Computed values

zinc-blende gallium arsenide, Ga-site Mn, charge -1, spin 5/2, about Td symmetry, nucleus: As with 4 Ga at 2.44 to 2.45 Å, 6.2 Å from the atom with the most spin, mean of 12 alike by DD-PBE0 on HSE06 geometries => quadrupole coupling eQVzz/h of ⁷⁵As -9.62 MHz, net spin on the atom (in its Voronoi cell) 0.008 electrons